- RuCo<sub>3</sub>Ni<sub>2</sub> [P3m1, No. 156]: LDA (VWN) calculated energy gap 0.00 eV
- Ba<sub>3</sub>OS<sub>2</sub> [P-3m1, No. 164]: DD-RSH-CAM calculated minimum direct energy gap 3.866 eV
- SnPb<sub>2</sub>S<sub>2</sub>I<sub>2</sub> [C2/m, No. 12]: r2SCAN ΔE<sub>f</sub> -0.69 eV per atom
- 1T-niobium ditelluride, -1.5% axial strain along [1-100] at fixed cross-section: r2SCAN+D3(BJ) mean distance to the closest neighbouring atom 2.785 angstrom, minimum first-shell distance around Nb 2.785 angstrom, maximum distance from Nb to its first-shell neighbors 2.793 angstrom
- SrGa<sub>3</sub>Si [I4mm, No. 107]: PET-MAD-S 1.6 (machine-learned potential) ΔE<sub>f</sub> -0.38 eV per atom
- In<sub>2</sub>GaAsSb<sub>2</sub> [P-4m2, No. 115]: PET-OMat-S (machine-learned potential) (remark: without LO-TO splitting) highest Γ-point phonon frequency 206 1/cm
- Co<sub>2</sub>CuAl [Fm-3m, No. 225]: r2SCAN ΔE<sub>f</sub> -0.05 eV per atom
- Ni<sub>4</sub>SnSiO<sub>8</sub> [F-43m, No. 216], at p = 2 GPa: HSE06 cell volume per atom 10.1 Å³/atom